Computed values

Q: What does PBEsol give for Te diffusion along the Σ5 (310)[001] symmetric tilt grain boundary in fcc Ag (remark: the same calculation in r2SCAN missed its lab check)?
A: The activation energy for diffusion along [001] (including any defect formation energy) is 0.96 eV, the activation energy for diffusion along [1-30] (including any defect formation energy) is 1.14 eV, the change in diffusion activation energy from bulk to boundary (direction of lowest activation energy) is -0.49 eV and the ΔQ + E<sub>seg</sub> for the direction of lowest activation energy, with ΔQ = Q<sub>gb</sub> − Q<sub>bulk</sub> is -1.19 eV.

Q: What does ωB97M-V/C-PCM//B3LYP-D4 give for the aqueous oxidation of the Ge-H bond of GeF3-H by HO2⁻ (3 further explicit waters, etchant at 1 mol/L, multistep oxidation) (remark: this method missed its lab check; the change with temperature is unreliable; probably too high, as this functional overestimates saddles with a long O-O bond; ωB97M-V's barriers for Ge and SiGe are far above those from measured etch rates)?
A: The log10(k<sub>Eyring</sub>/s⁻¹) per bond at 80 °C with 1 mol/L etchant is -4.3.

Q: What does PBEsol give for the step along [010] on the Al-ended (100) surface of ruthenium monoaluminide (Pm-3m) (unreconstructed, one layer high, from the vicinal (301) surface with terraces 8.9 Å wide, second lowest-energy edge termination in PBEsol at midway chemical potentials, whose least coordinated atom is Al with 8 neighbours, with 0.5 fewer Al atoms per period than the crystal and its terraces would have, for the Ru atom with 10 neighbours within 3.09 Å)?
A: The displacement u<sub>⊥</sub> from the bulk lattice site (normal to the vicinal plane, positive outwards) is -0.05 Å, the average change from bulk in the lengths of bonds to neighboring atoms is -1.4 % and the centre of the occupied d band (ε<sub>d</sub> − E<sub>F</sub>) is -1.95 eV.

Task: estimate the r²SCAN result for a substitutional nitrogen impurity (N_O) in an amorphous oxide of In and Ga in the atomic ratio 2:1 (threefold O site in the pristine host with Ga at 1.85 Å and In at 2.07 and 2.11 Å, E<sub>F</sub> = E<sub>C</sub>, ½N<sub>2</sub> and ½O<sub>2</sub> as references) (remark: a learned potential made the glass; not checked against measurements, and a related check on crystals missed; one site in one model; may include the glass's own relaxation).
Answer: energy required to form the defect in charge state +1 5.78 eV and energy required to form the defect in charge state -1 4.46 eV

Q: What does r2SCAN-D4/SMD//B3LYP-D4 give for the Si–O bond-breaking reaction of the SiO<sub>2</sub> model cluster Si(OH)<sub>3</sub>-OSiH<sub>3</sub> with HF and H<sub>3</sub>PO<sub>4</sub> in water (3 extra explicit H2O, [preassociated etchant] = 1 M, associative mechanism) (remark: this method missed its lab check)?
A: The reactant-complex free energy at 25 °C, referenced to the free reactants is 8.3 kJ mol⁻¹, the G(TS1) − G(separated reactants) for Si–F formation at 25 °C is 43.0 kJ mol⁻¹, the Gibbs free energy at 25 °C of adduct intermediate Int1 referenced to the infinitely separated reactants is 23.2 kJ mol⁻¹, the G<sub>rel</sub> of intermediate 2 (adduct, 25 °C, reference: reactants at infinite separation) is 33.8 kJ mol⁻¹ and the Gibbs energy ΔG of the post-reactive complex relative to the reactants at infinite separation (25 °C) is 11.9 kJ mol⁻¹.

Task: estimate the r2SCAN+rVV10//rev-vdW-DF2 result for the elementary step *Al(acac) → *Al + *acac over Ni(111) (acac: acetylacetonate) (remark: the same calculation in rev-vdW-DF2 missed its lab check).
Answer: intrinsic activation energy of the surface step, from the adsorbed reactant 1.63 eV

Task: estimate the PBE0-D3(BJ)//ωB97X-D3(BJ) result for the gas-phase reaction Hf(CH3)2Cp2 + cyclo[NHSiH2NHSiH2] → Hf(cyclo[NSiH2NHSiH2])(CH3)2Cp + CpH (second reactant: a molecular model of a silazane ring of two Si; surface modeled: silicon nitride) (remark: not checked against measurements; a structure keeps a stray imaginary mode).
Answer: Δ‡H at 298 K (singlet PES, referenced to separated reactants) 109.2 kJ mol⁻¹

Q: What does r²SCAN give for an In atom (with a share of the trapped electrons; neighbours O at 2.16, 2.19 and 2.20 Å; nearest metal Zn at 2.75 Å; 3.31 Å from the defect) at interstitial H (charge -1; as a hydroxyl; nearest metals Zn at 2.4 Å, Zn at 2.5 Å, Zn at 2.6 Å, In at 2.8 Å and Zn at 3.1 Å) in amorphous In-Ga-Zn-O (In:Ga:Zn = 1:1:2) (remark: such values missed their lab check, which had only other elements; a learned potential made the glass; it may ionize in a larger cell; metals trap two of the electrons, and in HSE06 such forms are almost never as stable as charge +1)?
A: The ¹¹⁵In C_Q is -221 MHz and the electric-field-gradient (EFG) asymmetry η is 0.89.

Task: estimate the harmonic transition-state theory on RPBE//rev-vdW-DF2 result for the reaction O2* → 2 O* on Mo/N-terminated β-Mo2N(001) (remark: it probably has a faster way to split; no saddle, as the path falls straight to the products; a reactant or product has no intact minimum).
Answer: log10 of the reverse rate constant in s⁻¹ at 300 °C, per site at unit coverages -17.1

Q: What does BEEF-vdW on rescaled rev-vdW-DF2 geometries give for I substituting for one Ir atom at a depth of 2.3 Å in Al/Ir-terminated IrAl(110) (remark: the same calculation in rev-vdW-DF2 missed its lab check on pure metals)?
A: The incorporation energy of I in place of Ir (I supplied by gaseous HI minus ½ H<sub>2</sub>, displaced atom going to crystalline Ir) is 5.68 eV and the energy change on moving the impurity to this site from an equivalent site 4.4 Å below the surface is -1.40 eV.

Task: estimate the PBEsol on r2SCAN+rVV10 geometries result for a short-circuited WN(0001)/Al<sub>0.67</sub>Sc<sub>0.33</sub>N(0001)/WN(0001) capacitor with a wurtzite film and W-terminated electrodes (WN of NiAs structure type constrained to the film's in-plane cell, ordered alloy 8 cationic layers thick with minority cations along zigzag chains, one domain, sharp interfaces) (remark: not checked against measurements).
Answer: electric field across the film thickness (negative when opposing the polarisation) 4.8 MV/cm

Task: estimate the PBEsol result for α-In<sub>2</sub>Se<sub>3</sub>-like monolayer In<sub>2</sub>S<sub>3</sub> (at +1% biaxial strain, in a form that is polar, but stacked as AbBaC, on the polar form's lattice) (remark: not checked against measurements).
Answer: E − E<sub>polar</sub> 5.25 meV per 5-atom cell

Task: estimate the transition-state theory on optB88-vdW//r2SCAN+rVV10 result for the reaction MoO2Cl2 → MoO2Cl* + Cl* at a full inhibitor layer of ethanol (bound by EtOH → C2H5O* + ½ H2; 4.2 per nm²) on bare Pt(111) (1.67 nm² cell, gas at 10 Pa) (remark: not checked against measurements; from a constrained structure, not a true saddle; the inhibitors move aside, over an unknown barrier; the reference layer relaxed to a lower form; the top may be a constrained point on the way into the layer; with estimated vibrations).
Answer: log10 of the rate constant from the adsorbed state in s⁻¹ at 400 °C 6.9

Q: What does LAK ΔSCF on r2SCAN geometries give for an O atom (neighbours Zn at 1.98 Å (which has 4 O), In at 2.11 Å (6 O), In at 2.13 Å (6 O), Zn at 2.19 Å (5 O)) in low-density amorphous InGaZnO<sub>4</sub> (5.53 g/cm³) (quenched, defect-free, sample ID 1) (remark: not checked against measurements; a learned potential made the glass)?
A: The oxygen 1s core-level binding energy minus its mean value in the film without defects is -0.46 eV.

Task: estimate the HSE06 result for Pd on the W site in 2H-tungsten(IV) selenide.
Answer: nearest-neighbour distance d<sub>NN</sub> of Pd (neighbour: Se), charge -2 2.41 Å and displacement of Pd from the lattice site in charge state -2 0.65 Å

Task: estimate the scalar-relativistic r2SCAN result for the Li + Ni system (two neutral atoms in free space) (lowest potential curve found, separated-atom asymptote set to zero) (remark: not checked against measurements).
Answer: interatomic potential at 1.3 Å 2.809 eV, interatomic potential at 1.4 Å 1.589 eV, interatomic potential at 1.5 Å 0.511 eV, interatomic potential at 1.6 Å -0.263 eV and interatomic potential at 1.8 Å -1.207 eV

Task: estimate the scalar-relativistic CCSD(T) result for the Sr + Bi system (two neutral atoms in free space) (lowest potential curve found, separated-atom asymptote set to zero) (remark: not checked against measurements; lacks spin-orbit coupling, which matters here).
Answer: interatomic potential at 1.8 Å 16.17 eV, interatomic potential at 2 Å 8.032 eV, interatomic potential at 2.2 Å 3.814 eV and interatomic potential at 2.4 Å 1.672 eV

Q: What does LAK give for B2 AgZn (remark: not checked against measurements)?
A: The total Fermi surface area, summed over both spins is 37.2 Å⁻², the Fermi velocity averaged over the Fermi surface is 15.6 ×10⁵ m/s and the electronic density of states at the Fermi energy, N(E<sub>F</sub>) is 0.232 states/(eV atom).

Q: What does r2SCAN+rVV10 give for the reaction AlMe3 → C3H8Al* + H* (by C-H scission; AlMe3 = trimethylaluminium) on clean (110) surface of tungsten (surface cell area 1.13 nm²) (remark: not checked against measurements)?
A: The final-state energy with products adsorbed, relative to reactants at infinite separation is -2.81 eV.

Task: estimate the LDA result for vacancy-compensated Sc-doped Pca2₁ Hf<sub>0.5</sub>Zr<sub>0.5</sub>O<sub>2</sub>, Sc on 6.25% of cation sites and vacancies on 1.56% of O sites ((111) film, ε<sub>xx</sub> = ε<sub>yy</sub> = +3%, single SQS cell (Hf<sub>15</sub>Zr<sub>15</sub>Sc<sub>2</sub>O<sub>63</sub>), lowest unconstrained switching pathway found, 32 f.u. switched) (remark: not checked against measurements).
Answer: energy barrier for polarization reversal 13.2 meV per formula unit

Q: What does rev-vdW-DF2 give for NMe3 adsorbed on bare NiAl(110) (coverage 1.08 per nm², intact)?
A: The min. d(N–Al), adsorbate N to surface Al is 2.22 Å.

Task: estimate the transition-state theory on optB88-vdW//r2SCAN+rVV10 result for the reaction GeCl4 → GeCl3* + Cl* on bare Si0.5Ge0.5(100), with buckled dimers (p(2×2)) (1.22 nm² cell, gas at 10 Pa) (remark: r2SCAN+rVV10 missed its lab check on sticking probabilities; a lower path may exist; one random arrangement of the alloy).
Answer: log10 of the net turnover frequency in s⁻¹ at 150 °C, neglecting competing reactions 3.8, log10 of the net turnover frequency in s⁻¹ at 250 °C, neglecting competing reactions 3.3, log10 of the net turnover frequency in s⁻¹ at 350 °C, neglecting competing reactions 2.9 and log10 of the net turnover frequency in s⁻¹ at 450 °C, neglecting competing reactions 2.6

Q: What does LDA give for the perovskite phase of SrZrO<sub>3</sub> ((110) film, +2% biaxial epitaxial strain, Pnma) (remark: not checked against measurements)?
A: The total-energy difference (strained minus stress-free cell) is 38.7 meV per formula unit and the in-plane stress (σ<sub>xx</sub> + σ<sub>yy</sub>)/2 (tensile positive) is 4.9 GPa.

Task: estimate the rev-vdW-DF2//r2SCAN+rVV10 result for MoO2Cl2 adsorbed on a full inhibitor layer of butylphosphonic acid (bound by BuPO3H2 → PC4H10O3* + ½ H2; 5.4 per nm²), less one molecule per cell, on clean (111) surface of copper (surface cell area 1.48 nm²) (remark: not checked against measurements; the reference layer relaxed to a lower form).
Answer: molecular E<sub>ads</sub>, negative for exothermic adsorption -0.36 eV

Q: What does r²SCAN give for As at an interstitial site in rutile germanium oxide (P4<sub>2</sub>/mnm)?
A: The nearest-neighbour distance d<sub>NN</sub> of As (neighbour: O), charge +3 is 1.74 Å and the nearest-neighbour distance d<sub>NN</sub> of As (neighbour: O), charge +1 is 1.88 Å.

Task: estimate the RPBE on r2SCAN geometries result for dissolved Ru in molybdenum monophosphide (P-6m2) (rich limits from the elemental reference phases or the onset of spontaneous vacancy formation, neglecting secondary compound phases) (remark: not checked against measurements).
Answer: equilibrium activation energy for diffusion by the interstitial mechanism, relative to its most stable site (Mo-rich limit) 5.88 eV and equilibrium activation energy for diffusion by the interstitial mechanism, relative to its most stable site (P-rich limit) 7.13 eV

Task: estimate the HSE06 result for wurtzite-type AlN with indium on 16.7% of the cation sites, segregated to every second (0001) plane (Al<sub>40</sub>In<sub>8</sub>N<sub>48</sub> supercell, cell relaxed to zero stress, no domain walls) (remark: not checked against measurements).
Answer: stiffness matrix element C11 362 GPa, stiffness matrix element C12 133 GPa, stiffness matrix element C13 107 GPa, stiffness matrix element C33 366 GPa and stiffness matrix element C44 104 GPa

Task: estimate the r2SCAN+rVV10 result for atomic F adsorbed on α-cristobalite SiO2(101) with 4.9 NH2 per nm² (coverage 0.61 per nm², reacted: HF (with H from the surface, unbound)) (remark: not checked against measurements; the surface is metastable, as it has a lower form; other products may be lower).
Answer: adsorption energy with surface reaction, referenced to the gas-phase molecule (exothermic negative) -1.82 eV

Task: estimate the ωB97M-V//ωB97X-D3(BJ) result for the metathesis reaction InCl<sub>3</sub> + Si<sub>2</sub>H<sub>6</sub> → InHCl<sub>2</sub> + SiH<sub>3</sub>SiH<sub>2</sub>Cl in the gas phase.
Answer: Eckart tunneling correction factor for the highest transition state at 100 °C 1.1, Eckart tunneling correction factor for the highest transition state at 200 °C 1, Eckart tunneling correction factor for the highest transition state at 300 °C 1 and Eckart tunneling correction factor for the highest transition state at 400 °C 1

Q: What does harmonic transition-state theory on optB88-vdW//rev-vdW-DF2 give for Ir(acac)2 → Ir(CH<sub>3</sub>C(O)CC(CH<sub>3</sub>)O)(acac) + H (all species adsorbed on Ir(211)) (acac: acetylacetonate) (remark: the same calculation in rev-vdW-DF2 missed its lab check on barriers)?
A: The log10 k<sub>f</sub>(200 °C) in s⁻¹ is 6.2, the log10 k<sub>f</sub>(300 °C) in s⁻¹ is 7.5, the log10 k<sub>f</sub>(400 °C) in s⁻¹ is 8.4 and the log10 of the reverse rate constant in s⁻¹ at 300 °C, per site at unit coverages is 0.6.

Task: estimate the r2SCAN+rVV10 result for Ir_4/α-Al<sub>2</sub>O<sub>3</sub>(0001) (clean surface) (most stable cluster geometry obtained, surface reaction not included) (remark: this method missed its lab check; the flat form isn't level).
Answer: −E<sub>form</sub> per atom of the adsorbed cluster, relative to isolated adatoms (positive = stable) 2.39 eV, energy to remove one atom from the cluster as an isolated adatom 3.44 eV, energy per atom relative to the bulk metal 2.98 eV, binding energy per atom relative to free atoms (positive = bound) 4.60 eV and fragmentation energy into adsorbed clusters of 2 and 2 atoms 3.23 eV

Q: What does ωB97M-V/SMD//B3LYP-D4 give for acid attack by aqueous H<sub>3</sub>O⁺ on the silicon nitride model cluster Si(OH)<sub>2</sub>F-NHSiH<sub>3</sub> with hydrolysis of its Si–N bond (3 additional explicit water molecules, 1 M etchant, associative mechanism) (remark: this method missed its lab check; ωB97M-V's Si-N barriers are far below those from measured etch rates)?
A: The gas-phase electronic energy term in the Gibbs free energy barrier ΔG‡ at 25 °C is -100.7 kJ mol⁻¹, the continuum solvation contribution to the Gibbs energy of activation at 25 °C is 71.0 kJ mol⁻¹, the zero-point correction to the Gibbs free energy barrier at 25 °C is 18.5 kJ mol⁻¹, the thermal enthalpy component of the free energy barrier at 25 °C is -4.7 kJ mol⁻¹ and the entropic component of the activation free energy (−TΔS, 25 °C) is 62.7 kJ mol⁻¹.